Formula; Space group; System; observed; Functional; Remark; Result
CaInBr₃; -; thin (010)-oriented layer, about 14 Å thick; -; r2SCAN; -; calculated minimum direct band gap 3.449 eV
Lu₂S₂Te (010); Immm; 5.2 Å film; -; LDA; -; calculated minimum direct band gap 2.306 eV
CuCoS2; R-3m; -; -; HSE06; -; "calculated minimum direct band gap 2.535 eV; hole eff. mass (directional harmonic avg.) 0.584 m_0"
HfFeIrGa; F-43m; -; -; HSE03; -; calculated minimum direct band gap 0.960 eV
Pb₂CdSnTe₄ (11-20); R3m; 6.7 Å film; -; HSE06; -; calculated minimum direct band gap 0.745 eV
ordered GaSe₀.₇₅S₀.₂₅; Cm; -; -; HSE06@PBE; -; calculated minimum direct band gap 1.893 eV
HgBiAs; R3m; (11-20) surface, 8.0 Å film; -; PBEsol; -; calculated minimum direct band gap 0.778 eV
Mg₂AgAlS₄ (100); I-42m; 8.5 Å film; -; HSE12s; -; calculated minimum direct band gap 2.636 eV
MgHN (110); Ama2; 3.5 Å film; -; HSE06; -; calculated minimum direct band gap 3.107 eV
ordered GeS₀.₄Se₀.₄Te₀.₂ (010); Cm; 3.9 Å film; -; HISS+SOC; -; calculated minimum direct band gap 1.720 eV
Mg₂CdN₂ (110); I4/mmm; 6.6 Å film; -; PBEsol; -; calculated minimum direct band gap 0.668 eV
ordered In₀.₂Ga₀.₈P₀.₄Sb₀.₆ (11-20); R3m; 6.3 Å film; -; LDA; -; calculated minimum direct band gap 0.394 eV
Ca₃N₂ (100); C2/m; 12.1 Å film; bulk Ca3N2 (α, anti-bixbyite, Ia-3): band gap 1.55 eV; HSE12s; -; calculated minimum direct band gap 1.232 eV
HgP₂; P4₃2₁2; -; -; HISS; -; "calculated minimum direct band gap 2.285 eV; hole eff. mass (directional harmonic avg.) 0.512 m_0"
BSe; R3m; sheet, 1 layer; -; rVV10; -; calculated minimum direct band gap 3.237 eV
SrSnS2; Pmn21; -; -; WC; -; calculated minimum direct band gap 0.547 eV
ordered Cs₀.₅Rb₀.₅InO (010); Cm; 5.3 Å film; -; HSE03+SOC; doubtful: the cells may differ in a second way, such as a distortion that only some of them made, so their differences needn't come from the stated change; calculated minimum direct band gap 0.993 eV
Ag₂AuVS₄ (100); I-42m; 8.3 Å film; -; r2SCAN; -; calculated minimum direct band gap 0.193 eV
Cs₂PdS₂ (110); Cmc2₁; 10.6 Å film; -; HSE03; -; calculated minimum direct band gap 1.089 eV
La₂Pd₂O₅ (101); P4₂/m; 8.5 Å film; -; LAK; -; calculated minimum direct band gap 1.141 eV
SnTeS₄; Pmn2₁; 2D sheet, 1 layer; -; LDA; -; calculated minimum direct band gap 1.101 eV
Ti₂Fe₃Sb₂ (11-20); R3m; 6.3 Å film; -; HSE06; -; calculated minimum direct band gap 0.484 eV
Ga₂NP (010); Cm; 3.5 Å film; -; HSE06; -; calculated minimum direct band gap 3.474 eV
PbClI; P4/nmm; -; -; HISS+SOC; -; calculated minimum direct band gap 2.992 eV